When HfTaF$_{6}$ (Fm$\bar{3}$m) is calculated with PBEsol+SOC (remark: doubtful: a missing or small moment may come from starting with too little spin, or none), the density of states within about 0.2 eV of the Fermi level is 0.867 states/eV per atom. When Ba$_{2}$NiAg$_{3}$Si$_{2}$ (P3m1) is calculated with r2SCAN+SOC, the density of states within about 0.2 eV of the Fermi level is 0.421 states/eV per atom. We ran HSE on Pd$_{5}$Cu$_{4}$ (I4/mmm) (-1% biaxial strain in the (100) plane) and found that its density of states within about 0.2 eV of the Fermi level is 0.333 states/eV per atom, its energy relative to the unstrained cell is 1.977 meV/atom and its mean in-plane stress, positive in tension is -2.307 GPa. We ran GGA-PBEsol on L21 VCo$_{2}$Si and found that its density of states within about 0.2 eV of the Fermi level is 1.153 states/eV per atom, its mean Fermi velocity is 1.816 10⁵ m/s, its spin polarisation near the Fermi level is 14.64 %, its shear modulus (Hill average) is 76.01 GPa, its Young's modulus (Hill average) is 206.1 GPa and its elastic constant C11 is 277.6 GPa. When Ta$_{7}$Co (Im$\bar{3}$m) (on the lattice of V7Co) is calculated with r²SCAN, the density of states within about 0.2 eV of the Fermi level is 0.590 states/eV per atom, the spin polarisation near the Fermi level is 6.40 % and the largest spin moment on one atom is 0.496 μB. When ZrTlAl$_{2}$ (P4/mmm) is calculated with HSEsol+SOC, the density of states within about 0.2 eV of the Fermi level is 0.453 states/eV per atom, the shear modulus (Hill average) is 32.34 GPa, the Young's modulus (Hill average) is 87.55 GPa, the elastic constant C11 is 133.8 GPa, the elastic constant C12 is 116.8 GPa and the elastic constant C13 is 60.09 GPa. We ran r²SCAN on WTi2Si2C5 (R3m) (at 7.5 GPa) and found that its density of states within about 0.2 eV of the Fermi level is 0.319 states/eV per atom. When CoNiGe$_{2}$Si$_{2}$ (R3m) (+2% biaxial strain in the (0001) plane) is calculated with vdW-DF2, the density of states within about 0.2 eV of the Fermi level is 0.281 states/eV per atom. When Mg2InN (R-3m) is calculated with GGA-PBEsol, the density of states within about 0.2 eV of the Fermi level is 0.237 states/eV per atom and the mean Fermi velocity is 6.635 10⁵ m/s. When CrCo$_{4}$Ga$_{3}$ (P4/mmm) (at 16 GPa) is calculated with HSE, the density of states within about 0.2 eV of the Fermi level is 0.334 states/eV per atom, the spin polarisation near the Fermi level is 22.25 % and the largest spin moment on one atom is 1.776 μB. We ran mTASK on Ta2VWC3 (Cm) and found that its density of states within about 0.2 eV of the Fermi level is 0.308 states/eV per atom. When PbGe$_{9}$ (I$\bar{4}$m2) is calculated with LDA, the density of states within about 0.2 eV of the Fermi level is 0.082 states/eV per atom. When Co3AuAl4 (P3m1) is calculated with LDA, the density of states within about 0.2 eV of the Fermi level is 0.855 states/eV per atom, the spin polarisation near the Fermi level is -35.95 % and the largest spin moment on one atom is 1.326 μB. When CaCo$_{2}$AsP (I4mm) is calculated with LDA+SOC, the density of states within about 0.2 eV of the Fermi level is 0.671 states/eV per atom, the largest spin moment on one atom is 0.502 μB and the largest orbital moment on one atom, in size is 0.027 μB. We ran r²SCAN on BaMg$_{2}$Pd (Cmcm) (remark: doubtful: the k-mesh, or the interpolation on it, may be too coarse) and found that its density of states within about 0.2 eV of the Fermi level is 0.586 states/eV per atom. When CuFeBi (P4/nmm) is calculated with GGA-PBEsol, the density of states within about 0.2 eV of the Fermi level is 0.405 states/eV per atom, the spin polarisation near the Fermi level is -8.71 %, the shear modulus (Hill average) is 39.44 GPa, the Young's modulus (Hill average) is 103.2 GPa, the elastic constant C11 is 142.4 GPa and the elastic constant C12 is 83.58 GPa. We ran HSE on Ru$_{3}$PtNiAl$_{5}$ (P4mm) and found that its density of states within about 0.2 eV of the Fermi level is 0.221 states/eV per atom. When LaYSbBi (R3m) is calculated with HSE, the density of states within about 0.2 eV of the Fermi level is 0.097 states/eV per atom, the shear modulus (Hill average) is 33.74 GPa, the Young's modulus (Hill average) is 84.56 GPa, the elastic constant C11 is 100.2 GPa, the elastic constant C12 is 29.66 GPa and the elastic constant C13 is 41.82 GPa. We ran optB88-vdW on bcc Cu and found that its density of states within about 0.2 eV of the Fermi level is 0.301 states/eV per atom, its mean Fermi velocity is 11.28 10⁵ m/s and its energy relative to the fcc structure is 29.20 meV/atom. We ran r²SCAN on Eu$_{3}$SnZnTe$_{5}$ (R3m) (at 1 GPa) and found that its density of states within about 0.2 eV of the Fermi level is 0.838 states/eV per atom, its spin polarisation near the Fermi level is 96.45 % and its largest spin moment on one atom is 6.928 μB. When CoPt$_{2}$PdSi$_{4}$ (Pm) is calculated with r²SCAN (remark: doubtful: the average over energy may be far from the value at the Fermi level itself, and can even change the other way), the density of states within about 0.2 eV of the Fermi level is 0.236 states/eV per atom. We ran r²SCAN on HfTi$_{5}$C$_{4}$ (P3m1) (at 4 GPa) and found that its density of states within about 0.2 eV of the Fermi level is 0.293 states/eV per atom. We ran r²SCAN on Sr2NiAuAl4 (Amm2) (-2% biaxial strain in the (001) plane) and found that its density of states within about 0.2 eV of the Fermi level is 0.443 states/eV per atom and its mean in-plane stress, positive in tension is -3.245 GPa. We ran r²SCAN on Y$_{3}$ZrIr$_{2}$Rh$_{2}$ (P4mm) and found that its density of states within about 0.2 eV of the Fermi level is 0.462 states/eV per atom.